DFT results

GGA-PBEsol predicts that AgCu9 intermetallic (Cmmm) has a B_0 of 161 GPa. r²SCAN gives the CrB-type niobium monoboride (100) surface (film 6.6 angstroms in thickness) a surface energy per unit area of 4.0 J/m^2. r²SCAN+SOC gives substitutional arsenic on the antimony site (next to 3 Ca, 1 Hf and 2 Zr) in Ca2HfZrSb4 (calcium hafnium zirconium antimonide) (P2/m) (1 of 16 replaced) (remark: doubtful: it includes the strain energy of another functional's geometry) a substitutional energy of -0.7 eV. r²SCAN predicts that Ba5Ga5Si (barium gallium silicide) (P-6m2) has a unit-cell parameter a of 5.919 angstrom and a lattice parameter c of 10.86 angstrom. r²SCAN+rVV10 gives neutral manganese on the platinum site in ZrMnPt2 intermetallic (P4/mmm) (32-atom supercell, referenced to the pure elements) (remark: doubtful: it includes the strain energy of another functional's geometry) a formation energy of 1.4 eV. r²SCAN+rVV10 gives neutral titanium on the cobalt site (6-fold site) in inverse spinel cobalt orthotitanate (Imma) (28-atom supercell, referenced to the pure elements) (remark: not the ground state) a formation energy of -4.5 eV. optB88-vdW predicts that the (010) surface of InGa3N3As (Cm) (3.5 Å film) (remark: doubtful: it includes the strain energy of another functional's geometry) has a surface energy per unit area of 0.5 J/m^2. GGA-PBEsol gives Hg2CdC3N6 (C2/m) a CBM effective mass of 0.63 m₀. HSE06 predicts that a 2D slab of CrMn3Te8 (chromium manganese telluride) (R-3m) (thickness 1 layer) has a calculated E_gap of 0.0 eV. PBEsol+DMFT predicts that Ga substituting for Al in Cu2Sb-type MnAlGe (P4/nmm) (1 in 8) has a largest paramagnetic-state d-shell local moment at long times of 2.145 Bohr magnetons and a maximum short-time (τ = 0) d-shell moment of 2.707 Bohr magnetons. HSE06 predicts that the (100) face of YPd2Si2 (yttrium palladium silicide) (I4/mmm) (film 6.1 angstroms in thickness) (remark: doubtful: it includes the strain energy of another functional's geometry) has a surface energy per unit area of 1.7 J/m^2. r²SCAN predicts that substitutional carbon on the germanium site (6-fold site) in titanite-type CaGe2O5 (C2/c) (1 of 8 replaced) (remark: doubtful) has a substitutional energy of 4.7 eV. HSE06 gives TaTi2C3 (tantalum titanium carbide) (P-3m1) a calculated E_gap of 0.0 eV. GGA-PBEsol gives the (010) face of copper germanium sulfide (Cu2GeS3) (Cmc21) (film 9.6 angstroms in thickness) a conduction band minimum below the vacuum level of 4.5 eV. r²SCAN gives Mo2ReSnS8 (molybdenum rhenium tin sulfide) (Imm2) a N(E) within ~0.4 eV of E_F of 0.094 states/eV per atom. HISS predicts that Ti3SnN (Cmcm) has a N(E) within ~0.4 eV of E_F of 0.380 states/eV per atom. AK13 predicts that substitutional copper on the tantalum site in cubic double perovskite strontium aluminum tantalate (1 of 4 replaced) has a calculated widest band gap in the vicinity of the Fermi level of 3.789 eV and a calculated HOMO-LUMO energy gap ΔE_HL of 0.293 eV. HSE06 gives substitutional vanadium on the silicon site in Si2CN4 (Pc) (1 of 8 replaced) a unit-cell parameter a of 7.346 angstrom, a length of lattice vector b of 5.510 angstrom, a lattice parameter c of 4.897 angstrom, a doped-site bond distance d_avg, averaged over the 4 nearest neighbours of 1.846 angstrom and a per-atom volume change ΔV/V_0 of 1.388 %. LDA predicts that the Al2InAs2Sb (100) surface (I-4m2) (film 6.3 angstroms in thickness) (remark: doubtful: it includes the strain energy of another functional's geometry) has a surface energy per unit area of 0.8 J/m^2. SevenNet-0 (machine-learned potential) gives Ta5Pd intermetallic (P4/mmm) a heat of formation of -0.2 eV per atom. rVV10 predicts that substitutional silicon on the arsenic site (site 3 of 3) in ScAs3S6 (P21/m) (1 of 12 replaced) has a substitutional energy of 0.0 eV. BLYP gives a 2D slab of PtZrSSe3 (remark: doubtful) an ionisation energy of 5.3 eV. r²SCAN gives the (110) face of Y4RuNi3 intermetallic (P4/mmm) (film 7.1 angstroms in thickness) a surface energy per unit area of 1.4 J/m^2. r²SCAN predicts that a (001)-oriented film of WAl intermetallic (approximately 11 Å thick) has a N(E) within ~0.2 eV of E_F of 0.539 states/eV per atom. r²SCAN+D3(BJ)-ATM gives the (100) surface of In3GaP4 (I-42m) (14.4 Å film) an ionisation energy of 5.6 eV. vdW-DF3-opt2 predicts that Y3PdAg2 (P4/mmm) has a N(E) within ~0.2 eV of E_F of 0.730 states/eV per atom. r²SCAN predicts that substitutional zirconium on the scandium site (site 3 of 3) in ordered Mg0.2Zn0.8Sc (P4/mmm) (1 of 20 replaced) has a N(E) within ~0.4 eV of E_F of 0.787 states/eV per atom. LDA gives Cd3Mg2S3Te2 (Cm) a calculated HOMO-LUMO energy gap ΔE_HL of 0.149 eV. HSE06 predicts that a (10-10) film of CoNiGe (about 11 Å thick (on the ordered crystal's own axes), with Pt for the outermost Co) has a calculated E_gap of 0.0 eV. HSE06 gives a neutral Co-on-Si antisite (6-fold site) in Hf3Co4Si4 (Immm) (33-atom cell, from the pure elements) (remark: doubtful: it includes the strain energy of another functional's geometry) a formation energy of 4.1 eV. r²SCAN predicts that the (101) surface of Ca4SnP (P4/mmm) (8.2 Å film) has a mean nearest-neighbour (NN) spacing of 3.020 angstrom, a film thickness (nucleus to nucleus) of 6.329 angstrom and a minimum distance between any two atoms of 2.933 angstrom. r²SCANh gives substitutional hafnium on the zirconium site (site 1 of 2) in Ba2Zr3O8 (barium zirconium oxide) (C2/m) (1 of 6 replaced) a calculated widest band gap in the vicinity of the Fermi level of 5.330 eV and a calculated HOMO-LUMO energy gap ΔE_HL of 5.330 eV.